Within r²SCAN+rVV10, the band of the antisymmetric deformation of CH3 bonded to Si (4 modes per cell) at the reacting site after the step N-H* + SiMe3(NMe2) → N-SiMe2(NMe2)* + CH4 on (0001) face of beta-Si3N4 carrying 6.0 NH2 sites and 6.0 NH sites per nm² (A_cell = 1.5 nm²) (remark: such values missed their lab check in r2SCAN+rVV10; the product may have lower forms) is found to have an intensity-weighted mean harmonic frequency of 1453 cm-1 and a harmonic band position after H → D exchange of 1046 cm-1.

The band of the C-C stretch of CH bonded to two C and Hf (the higher in wavenumber of 2 such; 2 modes per cell) at the reacting site after the step O-H* + O-Hf(C5H5)(NMe2)2* → (O)2Hf(C5H5)(NMe2)* + HNMe2 (earlier: HfCp(NMe2)3 binds at O-H and loses NMe2 as HNMe2) on amorphous SiO2 with 4.1 OH per nm² (1.5 nm² cell) was studied in rev-vdW-DF2 (remark: such values missed their lab check in r2SCAN+rVV10; one small patch, and a learned potential made the glass; the product may have lower forms), where its intensity-weighted mean harmonic frequency equals 1359 cm-1.

Within r2SCAN, C_Si–C_i in silicon-I (charge 0, D2d symmetry, local vibrational mode: the 3rd highest of 3) (remark: the ground state's spin is unsure) is found to have a wave number within the harmonic approximation of 550 cm-1, a harmonic mode frequency ω (64-site supercell, Brillouin zone sampled at one point) of 550 cm-1 and a harmonic wavenumber for ¹²C → ¹³C isotopic substitution at both C sites of the defect of 540 cm-1.

The band of the rock of CH3 bonded to three Ru (the lower in wavenumber of 2 such; one mode per cell) at the reacting site before the step Me* + H* → CH4 (earlier: CH4 dissociates at a bond to H) on clean Ru(0001) (A_cell = 1.0 nm²) was studied in r²SCAN+rVV10 (remark: such values missed their lab check in r2SCAN+rVV10), where its wave number (harmonic) equals 431 cm-1 and its harmonic band position after H → D exchange equals 311 cm-1.

The band of the Ge-H stretch of GeH bonded to three Ge (one mode per cell) at the reacting site before the step O-H* + Hf(NMe2)4 → O-Hf(NMe2)3* + HNMe2 on OH/H-terminated Ge(100)-(2×1) (one of each per dimer, all OH on the same side of the dimer row) (A_cell = 1.3 nm²) was studied in PBEsol, where its wave number (harmonic) equals 2007 cm-1.

Interstitial H in zinc-blende GaAs (F-43m) (charge -1, C3v symmetry, local vibrational mode: the 2nd highest of 2, a bend or wag of H across its bond to Ga, 2-fold degenerate) was studied in r2SCAN, where its wave number within the harmonic approximation equals 757 cm-1, its harmonic mode frequency ω (64-site supercell, Brillouin zone sampled at one point) equals 757 cm-1 and its harmonic frequency with the defect's H replaced by D equals 539 cm-1.

Within PBEsol at r²SCAN's lattice, Nb on Hf's site next to Si on Hf's site in monoclinic HfO2 (P21/c) (charge +1, C1 symmetry, local vibrational mode: the highest of 2, mainly a stretch of O-Si) (remark: its lab check passed, but had no case like this) is found to have a wave number within the harmonic approximation of 914 cm-1.

Within r²SCAN+rVV10, the band of the antisymmetric Al-O stretch of OH bonded to three Al (mixed with the skeletal bend at OH bonded to three Al; motion of the slab's own bonds; 7 modes per cell) on chlorinated α-Al2O3(0001), with 5.1 terminal Cl and 5.1 bridging OH per nm² (A_cell = 1.4 nm²) (remark: such values missed their lab check in r2SCAN+rVV10) is found to have an intensity-weighted mean harmonic frequency of 646 cm-1 and a harmonic band position after H → D exchange of 632 cm-1.